A film, in (10-10) orientation, of KCoCl3 (slab thickness of about 12 Å, indexed in the ordered cell, K atoms nearest the surface replaced with Rb) was studied in r2SCAN meta-GGA, where its net magnetic moment μ equals 0.60 Bohr magnetons per atom.
Within r2SCAN meta-GGA, monoclinic Zr7ScPb8 in Cm, No. 8 is found to have an average bond length from Sc to its 5 closest atoms of 2.970 Å and an average bond length from Zr to its 5 closest atoms of 2.991 Å.